| compound | system | functional | remark | change in the cell's dipole moment on adsorption (positive if its positive end points outward) [e Å] | zero-point correction to the adsorption energy [eV] | harmonic entropy of adsorption (250 °C, 1 bar) [J/(mol K)] |
|---|---|---|---|---|---|---|
| AlN(0001), with NH2 on three in four of the top Al atoms and NH3 on the rest, carrying the product of N-H* + Ru(EtCp)2 → N-Ru(EtCp)* + EtCpH | H2 adsorbed, A = 1.00 nm² per cell | r2SCAN+rVV10 | the polar slab has an unscreened field; the precursor's own reaction is doubtful; the reference surface relaxed to a lower form | -0.01 | 0.05 | -65 |